First-principles data

TaMo3S6Se2 (Pm), +2% biaxial strain in the (001) plane, other dimensions held
functional: PBE+D3(BJ)
strain energy: 10.75 meV atom⁻¹
mean biaxial stress (tension positive): 4.755 GPa

GaS, 2D slab, +0.8% uniaxial strain in its plane, at right angles to a shortest lattice vector
functional: revPBE+D3(BJ)
strain energy: 0.411 meV atom⁻¹
uniaxial stress (tension positive): 0.644 N/m

In3PAsSb (Cm, no. 8), -1.5% uniaxial strain along [100]
functional: SevenNet-0 (machine-learned potential)
strain energy: 0.964 meV atom⁻¹
uniaxial stress (tension positive): -0.670 GPa

GeSb2Se2Te2, sheet, -1.5% biaxial strain in its plane
functional: PET-OMAD-S (machine-learned potential)
strain energy: 2.063 meV atom⁻¹
average in-plane stress (tensile positive): -1.058 N/m

Sc2Se2Te (R3m), -0.5% biaxial strain in the (0001) plane
functional: PBE+D3(BJ)
strain energy: 0.475 meV atom⁻¹
mean biaxial stress (tension positive): -0.554 GPa

ordered Ta0.5Nb0.5Co2 (P-6m2, no. 187), +1.6% biaxial strain in the (0001) plane
functional: PET-OMat-S (machine-learned potential)
strain energy: 7.969 meV atom⁻¹
mean biaxial stress (tension positive): 6.059 GPa

delta3-MoN, +2.25% uniaxial strain along [0001], other dimensions held
functional: PBE
remark: doubtful
strain energy: 10.78 meV atom⁻¹

Li6SiWTe8 (P-42m), -0.8% biaxial strain in the (001) plane
functional: r2SCAN+rVV10
strain energy: 0.267 meV atom⁻¹
mean biaxial stress (tension positive): -0.164 GPa

marcasite-type OsSb2, -2% uniaxial strain along [100]
functional: PET-OMat-S (machine-learned potential)
strain energy: 4.349 meV atom⁻¹
uniaxial stress (tension positive): -3.311 GPa

ordered Hg0.6Zn0.4Se0.2Te0.8 (R3m, no. 160), -1.5% biaxial strain in the (0001) plane
functional: Stillinger-Weber (force field)
strain energy: 3.130 meV atom⁻¹
mean biaxial stress (tension positive): -1.081 GPa

InGaCdO4 (R3m), +2.25% shear strain between [1-100] and [11-20]
functional: PBE
strain energy: 0.849 meV atom⁻¹
τ: 0.913 GPa

ordered W0.75Mo0.25S2 (Pmm2, no. 25), -3.6% biaxial strain in the (010) plane, other dimensions held
functional: PBE+D3(BJ)
strain energy: 46.90 meV atom⁻¹
mean biaxial stress (tension positive): -12.66 GPa

WN2 (P63/mmc), +1.2% uniaxial strain along [0001]
functional: PBE
strain energy: 3.602 meV atom⁻¹
uniaxial stress (tension positive): 10.10 GPa

RuIrSi4 (R-3m, no. 166), +1% biaxial strain in the (0001) plane, other dimensions held
functional: PET-MAD-S 1.6 (machine-learned potential)
remark: doubtful: it relaxed to a cell whose proportions differ from the given one's by over 8%
strain energy: 3.297 meV atom⁻¹
mean biaxial stress (tension positive): 3.387 GPa

InGa3TeSe3 (P3m1), +1.5% biaxial strain in the (0001) plane, other dimensions held
functional: r2SCAN+rVV10
strain energy: 4.053 meV atom⁻¹
mean biaxial stress (tension positive): 1.542 GPa

3R-MoS2 (R3m, no. 160), +2.4% uniaxial strain along [11-20]
functional: PET-OMAD-S+D3(BJ) (machine-learned potential)
strain energy: 6.147 meV atom⁻¹
uniaxial stress (tension positive): 5.106 GPa